DFT results

Calculations on Ag$_{4}$Cu$_{3}$Pd$_{3}$ (Cmmm) with r2SCAN meta-GGA (remark: doubtful: the cell and its end members may not have kept one structure) yield an Ag$_{2}$Cu$_{3}$–Ag$_{2}$Pd$_{3}$ mixing energy (I4/mmm endmembers as reference) of -52.39 meV/atom.